| Formula | Symmetry | System | Method | Remark | Result |
|---|---|---|---|---|---|
| AlMo₆ | C2/m | - | vdW-DF-C09 | - | average DOS within approximately ±0.4 eV of the Fermi level 0.670 states/eV per atom |
| Cd3ZnS4 | R3m | neutral Cd vacancy (site 1 of 3), 32-atom cell, from the pure elements | r²SCAN+rVV10 | - | defect formation energy 4.34 eV |
| Ca2MgS3 | P-3m1 | - | PET-OMat-S (machine-learned potential) | - | E_form -1.89 eV atom⁻¹ |
| La₃AlO | Pm3̄m | neutral Al vacancy, 40-atom supercell | PBEsol | - | average DOS within approximately ±0.4 eV of the Fermi level 0.753 states/eV per atom |
| Sb₃AsS₆ | Pmc2₁ | 2D slab, 2 layers thick | HSE06+D3(BJ) | doubtful | ionisation energy 6.05 eV |
| ordered Ta₂Ga₀.₅Al₀.₅C | P6̄m2 | - | PBEsol | - | average DOS within approximately ±0.2 eV of the Fermi level 0.349 states/eV per atom; VRH shear modulus G 129.5 GPa; aggregate Young's modulus Y (VRH) 321.9 GPa; c11 360.8 GPa; c12 116.4 GPa; c13 145.7 GPa |
| Pt₃B₂ | R3̄c | C-for-B substitution, 1/16 substitution | MS0 | doubtful: it includes the strain energy of another functional's geometry | ΔE_sub 3.26 eV |
| LiInSi₂O₆ clinopyroxene(001) | - | thickness t = 10.1 Å | HSE12 | - | ionisation energy 7.39 eV |
| Ni3Ti-type TiPt₃ | - | - | r²SCAN+rVV10 | - | average DOS within approximately ±0.4 eV of the Fermi level 0.494 states/eV per atom |
| Fr₄HgP₂ | C2/m | - | PET-MAD-S 1.6 (machine-learned potential) | - | mean atomic volume 45.1 Å3/atom |
| TiMnCoGe | F4̄3m | - | rev-vdW-DF2 | doubtful: it includes the strain energy of another functional's geometry | E_form -0.48 eV atom⁻¹ |
| ordered Ta₀.₅Nb₀.₅W₀.₅Mo₀.₅(110) | F4̄3m | thickness t = 4.5 Å | PBEsol | - | average DOS within approximately ±0.2 eV of the Fermi level 1.396 states/eV per atom |
| TiSn₃S₃Se₅ | Pm | 2D slab, 1-layer | HSE06+D3 | - | computed minimum direct band gap 1.032 eV |
| InGaS2Se | Cm | - | TM | - | hole conductivity effective mass (directional harmonic mean) 0.938 m₀ |
| YPt5Al2 | I4/mmm | (100) surface, 4.1 Å film | PBEsol | doubtful | average DOS within approximately ±0.2 eV of the Fermi level 0.490 states/eV per atom |
| C38-type MnAlGe | - | Ni-for-Ge substitution, 12.5% Ni doping | PBEsol | - | average DOS within approximately ±0.4 eV of the Fermi level 0.441 states/eV per atom; spin polarization near EF -10.31 %; total spin magnetic moment of the cell 15.12 Bohr magnetons; maximum site-projected spin moment 2.029 Bohr magnetons |